Calculated properties

Crystal & Symmetry & Method & ab-plane ρ × λ [10⁻¹⁶ Ω m²] & ρ$_{0}$ × λ (∥ c) [10⁻¹⁶ Ω m²] \\
\hline
trigonal ReTi$_{2}$ & P$\bar{3}$m1, trigonal & DFT-PBEsol & 13.70 & 5.944 \\